First-principles data

GGA-PBEsol predicts that AgLi (P6̄m2, no. 187) has an ab-plane electron-phonon resistivity at room temperature of 5.471 μΩ cm, a phonon-limited electrical resistivity ρc at room temperature of 7.694 μΩ cm, an e-ph coupling constant of 0.297 and a conduction-electron mean free path at room temperature of 16.03 nm.